First-principles data

Crystal  Symmetry  Case  Functional  Longitudinal modulus C_L as entered in AMSET [GPa]
BiMgNa  P4/nmm  temperature: 900, bands: hse06, carriers: holes, doping: 19  strained cells' stresses (r²SCAN+rVV10)  49
BiCu3La3Sb3  C2  -  strained cells' stresses (r²SCAN)  136
SrPb4Se5  I4/mmm  temperature: 600, bands: hse06, carriers: electrons, doping: 19  strained cells' stresses (r²SCAN+rVV10)  92
spinel In2CdSe4  -  temperature: 600, bands: hse06, carriers: holes, doping: 19  strained cells' stresses (r²SCAN+rVV10)  88
gamma-In2Se3  -  -  strained cells' stresses (r²SCAN+rVV10)  46
HgZnGeTe4  I-4  temperature: 600, bands: hse06, carriers: electrons, doping: 19  strained cells' stresses (r²SCAN+rVV10)  52
Sc3Cu5Se7  P3  temperature: 300, bands: hse06, carriers: electrons, doping: 19  strained cells' stresses (r²SCAN+rVV10)  123
MgPo  P63/mmc  temperature: 900, bands: hse06, carriers: electrons, doping: 19  strained cells' stresses (r²SCAN+rVV10)  77
ordered InSe0.75S0.25  P6_3mc  -  strained cells' stresses (r²SCAN+rVV10)  50
Zn2WO4  C2/c  -  strained cells' stresses (r²SCAN+U)  153
InRbSb4  C2  temperature: 600, bands: hse06, carriers: electrons, doping: 19  strained cells' stresses (r²SCAN+rVV10)  31
ordered AgIn0.5Ga0.5Te2  I-4  temperature: 600, bands: hse06, carriers: holes, doping: 19  strained cells' stresses (r²SCAN)  65
BeGeSb2  I-42d  -  strained cells' stresses (r²SCAN+rVV10)  121
AlTlO3  P6_3/mmc  temperature: 300, bands: hse06, carriers: electrons, doping: 19  strained cells' stresses (r²SCAN)  283
Sb2Te3  P-3m1  temperature: 600, bands: hse06, carriers: electrons, doping: 19  strained cells' stresses (r²SCAN+rVV10)  51
CuSbTe2  Pnma  temperature: 600, bands: hse06, carriers: holes, doping: 19  strained cells' stresses (r²SCAN+rVV10)  70
IrSbS3  Pnma  temperature: 600, bands: hse06, carriers: electrons, doping: 19  strained cells' stresses (r²SCAN)  107
Al2AuCuTe4  I-42m  temperature: 600, bands: hse06, carriers: electrons, doping: 19  strained cells' stresses (r²SCAN)  87
AuCu8Ag3O6  C2/m  temperature: 600, bands: hse06, carriers: electrons, doping: 19  strained cells' stresses (r²SCAN+U)  100
ordered RbIn0.5Ga0.5Te2  I-42m  temperature: 600, bands: hse06, carriers: electrons, doping: 19  strained cells' stresses (r²SCAN+rVV10)  39
Tl3InTeSe3  Cm  temperature: 600, bands: hse06, carriers: electrons, doping: 19  strained cells' stresses (r²SCAN+rVV10)  49
Bi5AgS8  C2/m  temperature: 600, bands: hse06, carriers: holes, doping: 19  strained cells' stresses (r²SCAN)  66
Sn3CsAs3  Pnma  temperature: 900, bands: hse06, carriers: electrons, doping: 19  strained cells' stresses (r²SCAN)  36
double perovskite MoZnBa2O6  -  temperature: 900, bands: hse06, carriers: electrons, doping: 19  strained cells' stresses (r²SCAN+U)  225